Simulation summary

compound	system	method	work function of the adsorbate-covered surface [eV]
adsorbate-free Co(0001)	intact adsorbed butanal, coverage 1.19 per nm²	r2SCAN on r2SCAN+rVV10 geometries	4.14